{"compound": "a-InGaZnO₄ obtained at a quenching rate of 3 K ps⁻¹", "system": "Ga atom (bonded to 4 O; 1.95 Å from the defect) at an O vacancy (charge +2; the missing O was bonded to 2 Ga and 1 Zn; nearest metals Ga at 1.9 Å, Ga at 2.0 Å, Zn at 2.7 Å, Zn at 2.8 Å and Zn at 3.2 Å)", "method": "DFT-r2SCAN", "remark": "such values missed their lab check; a learned potential made the glass", "⁷¹Ga quadrupolar coupling constant C_Q [MHz]": 16.8, "quadrupolar asymmetry parameter η_Q": 0.46}